DFT results

GeSrW₄ (space group Pmma); r2SCAN meta-GGA; formation energy per atom: -0.17 eV per atom
Co₂Pd₂Rh (space group I4/mmm); r2SCAN meta-GGA; formation energy per atom: 0.00 eV per atom
Bi₄Ni₃Th₃ (space group I4̄3d); r2SCAN meta-GGA; formation energy per atom: -0.72 eV per atom
OSe₃Zr₂ (space group C2/m); r²SCAN+rVV10; formation energy per atom: -2.04 eV per atom
full-Heusler CrFe₂Ga; DFT (PBEsol); formation energy per atom: -0.07 eV per atom
NbO₄V₃ (space group P4mm); HSE06 hybrid DFT; formation energy per atom: -2.16 eV per atom
In₂MgO₅Sr (space group P2₁/m); r2SCAN meta-GGA; formation energy per atom: -2.29 eV per atom
RbCoO2 (space group C2/c); r²SCAN+U; formation energy per atom: -1.37 eV per atom